BEEF-vdW predicts that a substitutional Ni impurity at the Ir site in GaIr3La2 [R-3m, No. 166] (sublattice concentration 1/12) (remark: doubtful: it includes the strain energy of another functional's geometry) has a substitution energy E_sub of 0.56 eV. DFT-PBEsol gives Ag substituting for Cd (site 4 of 4) in Cd4ZnS4Se [Imm2] (1 in 12) a substitution energy E_sub of 1.94 eV. r2SCAN+rVV10+SOC predicts that a substitutional Hg impurity at the Al site in Al2Pd [Fm-3m, No. 225] (sublattice concentration 1/32) (remark: doubtful: it includes the strain energy of another functional's geometry) has a substitution energy E_sub of 1.16 eV. DFT-PBEsol predicts that Sc substituting for Bi in rhombohedral Bi2Te3 [R-3m] (1 in 14) (remark: doubtful: it includes the strain energy of another functional's geometry) has a substitution energy E_sub of -2.73 eV.